Computed values

rev-vdW-DF2 run on AlH(CH₃) on Cp-covered Al₃Sc(111) (mixed Al/Sc termination, initially 3.0 Cp ligands per nm²), 2.03 nm² cell (remark: the surface itself rearranges; may include a further rebuilding of the surface) finished: shortest bond from adsorbate Al to surface Sc = 2.70 Å, shortest bond from adsorbate Al to surface Al = 2.71 Å, shortest bond from adsorbate H to surface Sc = 2.00 Å, Al-C bond length within the adsorbate = 1.97 Å, C-H bond length within the adsorbate = 1.10 Å, Al-H bond length within the adsorbate = 1.69 Å